## MoRu3P2 (Pmc21)
derived from the RPA on formation and cohesion (on r2SCAN's orbitals) results
formation energy per P atom by the RPA: -1.49 eV